Crystal & Symmetry & Theory & Result \\
\hline
Ag2MnGeTe4 & I-42m & r2SCAN+rVV10 & average phonon frequency 114 cm-1; T$_D$ derived from the average phonon frequency 218 K; largest gap in the phonon spectrum 23 cm-1; zero-point energy correction 21.1 meV atom⁻¹; specific heat c$_v$ at 298 K 0.226 J/(g K) \\
MgAgP & F-43m & r2SCAN & mean phonon frequency ⟨ω⟩ for Mg atoms 217 cm-1; mean phonon frequency ⟨ω⟩ for Ag atoms 72 cm-1; mean phonon frequency ⟨ω⟩ for P atoms 240 cm-1 \\
CdI2-type VI$_2$ & - & r2SCAN+U+rVV10 & mean phonon frequency ⟨ω⟩ for V atoms 180 cm-1; mean phonon frequency ⟨ω⟩ for I atoms 91 cm-1 \\
Sr$_2$CaBiN & P4/mmm & r2SCAN+rVV10 & mean phonon frequency ⟨ω⟩ for Sr atoms 118 cm-1; mean phonon frequency ⟨ω⟩ for Ca atoms 160 cm-1; mean phonon frequency ⟨ω⟩ for Bi atoms 67 cm-1; mean phonon frequency ⟨ω⟩ for N atoms 338 cm-1 \\